At the LDA+SOC level, Kr (Fm-3m) (at 8 GPa) shows a me* of 0.33 mₑ. Experiment gives Kr (solid, Fm-3m) at ambient pressure an electron mass of 0.5 m_e (from Wannier series of methyl iodide impurity, impurity absorption spectra). According to DFT-r2SCAN, Ag2CdBr2I2 (P1) has a me* of 0.28 mₑ. According to DFT-r2SCAN, Zr3Si5C8 (P3m1, No. 156) has a me* of 0.87 mₑ. At the PBEsol+D3(BJ) level, SbSe2 (C2/m, No. 12) (remark: doubtful) shows a me* of 0.21 mₑ.